DFT results

Q: What does HSE06 give for La24BiTi7O48 (Cm, No. 8) (remark: the magnetic order is undecided)?
A: The largest local moment is 0.29 μ_B and the saturation magnetisation μ_0M_s is 0.01 T.

Q: What does r2SCAN give for MgP2 (P43212, No. 96)?
A: The rigidity modulus is 25 GPa and the Young's modulus E is 65 GPa.

Task: estimate the r2SCAN result for ScWN3 (C2/c, No. 15).
Answer: volume 14.0 Å^3/atom

Task: estimate the HSE06 result for SmAgZnP2 (P2/m) (remark: 4f levels left out).
Answer: calculated smallest direct gap 0.76 eV